Formula & Space group & observed & Theory & Magnetic moment [μB per atom] \\
\hline
L12 PtNi$_{3}$ & Pm$\bar{3}$m & saturation moment per atom = 0.415 μB (Cu3Au type, 0 K, ordered state) & GGA-PBEsol & 0.61 \\
Fe1 Pd1 Pt2 & Pmmm & - & LDA (VWN) & 0.00 \\